DFT results

Compound & Symmetry & Theory & Result \\
\hline
Cr6ScP4 & P-6m2 & r²SCAN & ħω_p 1.47 eV; √⟨v_F²⟩ 1.93 ×10⁵ m/s; λ × ρ_0 51.0 ×10⁻¹⁶ Ω m²; min. plasma freq. 1.24 eV; largest principal plasma frequency 1.84 eV; product of resistivity and electron mean free path along the most favourable axis 39.1 ×10⁻¹⁶ Ω m² \\
MgTi4Te8 & R-3m & r2SCAN+rVV10 & ħω_p 1.62 eV; √⟨v_F²⟩ 2.32 ×10⁵ m/s; λ × ρ_0 51.5 ×10⁻¹⁶ Ω m²; min. plasma freq. 0.60 eV; largest principal plasma frequency 1.94 eV; product of resistivity and electron mean free path along the most favourable axis 36.8 ×10⁻¹⁶ Ω m² \\
Al2Mo3Nb3 & R32 & r²SCAN & ħω_p 2.94 eV; √⟨v_F²⟩ 2.37 ×10⁵ m/s; λ × ρ_0 14.3 ×10⁻¹⁶ Ω m²; min. plasma freq. 2.93 eV; largest principal plasma frequency 2.95 eV; product of resistivity and electron mean free path along the most favourable axis 14.0 ×10⁻¹⁶ Ω m² \\
Ni3Sm2Si5 & Ibam & r²SCAN & ħω_p 3.26 eV; √⟨v_F²⟩ 5.18 ×10⁵ m/s; λ × ρ_0 25.7 ×10⁻¹⁶ Ω m²; min. plasma freq. 2.55 eV; largest principal plasma frequency 3.65 eV; product of resistivity and electron mean free path along the most favourable axis 20.7 ×10⁻¹⁶ Ω m² \\
PtRuNi2 & P4/mmm & r²SCAN & ħω_p 5.72 eV; √⟨v_F²⟩ 4.59 ×10⁵ m/s; λ × ρ_0 7.47 ×10⁻¹⁶ Ω m²; min. plasma freq. 4.70 eV; largest principal plasma frequency 6.17 eV; product of resistivity and electron mean free path along the most favourable axis 6.32 ×10⁻¹⁶ Ω m² \\
Rh6Cr5Si & Immm & r²SCAN & ħω_p 2.67 eV; √⟨v_F²⟩ 2.33 ×10⁵ m/s; λ × ρ_0 17.4 ×10⁻¹⁶ Ω m²; min. plasma freq. 1.84 eV; largest principal plasma frequency 3.12 eV; product of resistivity and electron mean free path along the most favourable axis 13.2 ×10⁻¹⁶ Ω m² \\
Ga4Zn2Ag5 & C2/m & r²SCAN & ħω_p 5.75 eV; √⟨v_F²⟩ 9.15 ×10⁵ m/s; λ × ρ_0 14.6 ×10⁻¹⁶ Ω m²; min. plasma freq. 5.22 eV; largest principal plasma frequency 6.22 eV; product of resistivity and electron mean free path along the most favourable axis 13.4 ×10⁻¹⁶ Ω m² \\
Au3AgMg2Y3 & Amm2 & r²SCAN & ħω_p 4.09 eV; √⟨v_F²⟩ 4.52 ×10⁵ m/s; λ × ρ_0 14.7 ×10⁻¹⁶ Ω m²; min. plasma freq. 3.56 eV; largest principal plasma frequency 4.85 eV; product of resistivity and electron mean free path along the most favourable axis 9.55 ×10⁻¹⁶ Ω m² \\
Eu5Si3O12F & P-1 & r²SCAN & ħω_p 0.16 eV; √⟨v_F²⟩ 0.09 ×10⁵ m/s; λ × ρ_0 190 ×10⁻¹⁶ Ω m²; min. plasma freq. 0.12 eV; largest principal plasma frequency 0.20 eV; product of resistivity and electron mean free path along the most favourable axis 130 ×10⁻¹⁶ Ω m² \\
Sr5Ge2P6 & Pbam & r2SCAN+rVV10 & ħω_p 0.38 eV; √⟨v_F²⟩ 2.68 ×10⁵ m/s; min. plasma freq. 0.17 eV; largest principal plasma frequency 0.53 eV; product of resistivity and electron mean free path along the most favourable axis 552 ×10⁻¹⁶ Ω m² \\
MoSc12C7 & R-3 & r²SCAN & ħω_p 1.63 eV; √⟨v_F²⟩ 1.83 ×10⁵ m/s; λ × ρ_0 37.0 ×10⁻¹⁶ Ω m²; min. plasma freq. 1.62 eV; largest principal plasma frequency 1.64 eV; product of resistivity and electron mean free path along the most favourable axis 36.8 ×10⁻¹⁶ Ω m² \\
FeCo3Ga2 & P-3m1 & r²SCAN & ħω_p 3.63 eV; √⟨v_F²⟩ 4.95 ×10⁵ m/s; λ × ρ_0 19.4 ×10⁻¹⁶ Ω m²; min. plasma freq. 0.31 eV; largest principal plasma frequency 4.44 eV; product of resistivity and electron mean free path along the most favourable axis 13.0 ×10⁻¹⁶ Ω m² \\
Pd6Pt2Sb & Immm & r²SCAN & ħω_p 3.97 eV; √⟨v_F²⟩ 3.07 ×10⁵ m/s; λ × ρ_0 11.2 ×10⁻¹⁶ Ω m²; min. plasma freq. 3.52 eV; largest principal plasma frequency 4.42 eV; product of resistivity and electron mean free path along the most favourable axis 9.57 ×10⁻¹⁶ Ω m² \\
Pt2BaGe2 & C2/c & r²SCAN & ħω_p 2.82 eV; √⟨v_F²⟩ 4.63 ×10⁵ m/s; λ × ρ_0 30.0 ×10⁻¹⁶ Ω m²; min. plasma freq. 2.46 eV; largest principal plasma frequency 3.04 eV; product of resistivity and electron mean free path along the most favourable axis 26.6 ×10⁻¹⁶ Ω m² \\
V5NbSb2 & P-4m2 & r²SCAN & ħω_p 1.77 eV; √⟨v_F²⟩ 2.18 ×10⁵ m/s; λ × ρ_0 36.6 ×10⁻¹⁶ Ω m²; min. plasma freq. 1.75 eV; largest principal plasma frequency 1.79 eV; product of resistivity and electron mean free path along the most favourable axis 36.6 ×10⁻¹⁶ Ω m² \\
Zr3P & Pnma & r²SCAN & ħω_p 2.62 eV; √⟨v_F²⟩ 2.58 ×10⁵ m/s; λ × ρ_0 19.6 ×10⁻¹⁶ Ω m²; min. plasma freq. 2.25 eV; largest principal plasma frequency 2.87 eV; product of resistivity and electron mean free path along the most favourable axis 16.8 ×10⁻¹⁶ Ω m² \\